Calculated properties

BEEF-vdW predicts that ZrTi2Ni4Si4 (Immm) (remark: doubtful: it includes the strain energy of another functional's geometry) has an E_f of -0.80 eV per atom.

HSE gives Ag3Al3Cu2 (P3m1) (remark: doubtful: it includes the strain energy of another functional's geometry) an E_f of 0.01 eV per atom.

PET-OMat-S (machine-learned potential) predicts that Au4Ti3 (I4/mmm) has an E_f of -0.46 eV per atom.

LDA predicts that ReS2Se2W (Cm) has an E_f of -0.58 eV per atom.

PET-OMat-S (machine-learned potential) gives Al6Ge2Rh (P-62m) an E_f of -0.24 eV per atom.

PET-MAD-S 1.6 (machine-learned potential) gives SbTeTi (Immm) an E_f of -0.59 eV per atom.

vdW-DF-cx predicts that ordered ZrPtS1.5Se2.5 (Pm) (remark: doubtful: it includes the strain energy of another functional's geometry) has an E_f of -0.99 eV per atom.

AM05 predicts that HfPdCu (I4mm) (remark: doubtful: it includes the strain energy of another functional's geometry) has an E_f of -0.52 eV per atom.

SevenNet-0 (machine-learned potential) gives Hf2ZrTiGe4O16 (Pmm2) an E_f of -2.45 eV per atom.

PET-OMat-S (machine-learned potential) predicts that SbSc2Se (P-6m2) has an E_f of -1.25 eV per atom.

WC gives Cu4Ge (P4/nbm) (remark: doubtful: it includes the strain energy of another functional's geometry) an E_f of 0.13 eV per atom.

GGA-PBEsol predicts that Al2CaPt7Sr2 (R-3m) has an E_f of -0.94 eV per atom.

r²SCAN predicts that Sc2AlNbO7 (Cm) has an E_f of -3.40 eV per atom.

HSE predicts that Fe4Ge (I4/m) (remark: doubtful: it includes the strain energy of another functional's geometry) has an E_f of 0.02 eV per atom.

MACE-MPA-0 (machine-learned potential) predicts that Cu2HfTe3 (C2/m) has an E_f of -0.49 eV per atom.

r²SCAN+SOC gives ordered Rb0.8K0.2I (I4/mmm) (remark: doubtful: it includes the strain energy of another functional's geometry) an E_f of -1.83 eV per atom.

r²SCAN+SOC predicts that CuRuSr2Zn6 (C2/m) (remark: doubtful: it includes the strain energy of another functional's geometry) has an E_f of -0.18 eV per atom.

r²SCAN predicts that cesium dibromoiodate(I) (R-3m) has an E_f of -1.28 eV per atom.

GAM predicts that Co6Ru (R-3) (remark: doubtful: it includes the strain energy of another functional's geometry) has an E_f of 0.08 eV per atom.

GGA-PBEsol gives melilite-type Ba2Ge2MgO7 an E_f of -2.45 eV per atom.

HSE predicts that La2PPd6 (R-3m) (remark: doubtful: it includes the strain energy of another functional's geometry) has an E_f of -1.05 eV per atom.

r²SCAN-L predicts that Ag3Cu3HgPt (Pmmm) (remark: doubtful: it includes the strain energy of another functional's geometry) has an E_f of 0.09 eV per atom.

GGA-PBEsol gives Ta3Al2 (P4/mbm) an E_f of -0.20 eV per atom.

GGA-PBEsol gives Ni2Pt2Rh (C2/m) an E_f of -0.03 eV per atom.

MACE-MPA-0+D3(BJ) (machine-learned potential) predicts that ordered Cd0.8Hg0.2Se0.2Te0.8 (Imm2) has an E_f of -0.33 eV per atom.

r²SCAN+rVV10 predicts that Cr2CuAgSbS6 (C2) has an E_f of -0.61 eV per atom.

GGA-PBEsol predicts that Ag2Al8Cu2NiPt3 (Fmm2) has an E_f of -0.42 eV per atom.

GGA-PBEsol gives ordered ScMnSi0.75Ge0.25 (Pm) an E_f of -0.62 eV per atom.

GGA-PBEsol predicts that AlBa6O12Sc3 (Amm2) has an E_f of -3.07 eV per atom.

SOGGA predicts that Co4MoRhRuTa (Amm2) has an E_f of -0.21 eV per atom.

MACE-MPA-0 (machine-learned potential) gives NiPt2Ti3 (P21/m) an E_f of -0.74 eV per atom.

GGA-PBEsol gives Ag2Cu2In (R-3m) an E_f of 0.16 eV per atom.